Simulation summary

compound	space group	system	theory	remark	surface energy [J/m²]	experiment
monoclinic InAl3As3Sb(010) surface	#8	4.2 Å thin film	HISS	doubtful: it includes the strain energy of another functional's geometry	0.6	-
monoclinic CsAsH(010) surface	#12	14.1 Å thin film	r2SCAN+D3(BJ)+SOC	doubtful: it includes the strain energy of another functional's geometry	0.4	-
MgInBr3	Pnma	(010) surface, 5.9 Å film	SOGGA	doubtful: it includes the strain energy of another functional's geometry	0.2	-
ceria (ceric oxide)	-	(111) surface plane, 6.2 Å thin film	HSE06	-	0.8	CeO2 (Fm-3m): mean surface energy 0.86 J/m² (surface enthalpy, hydrated surface, averaged over facets, calorimetry on nanoparticles)
In8Sn3	C2/m	(100) surface, 15.3 Å film	vdW-DF	doubtful: it includes the strain energy of another functional's geometry	0.3	-
orthorhombic Sr2ZnPAs(110) surface	#36	16.3 Å thin film	HISS	doubtful: it includes the strain energy of another functional's geometry	0.9	-
SrZrO3	C2/c	(010) surface, 10.0 Å film	rigid-ion Morse (force field)	-	1.4	-
tetragonal Y5SnS4(100) surface	#87	13.3 Å thin film	r2SCAN+D3(BJ)-ATM	-	1.0	-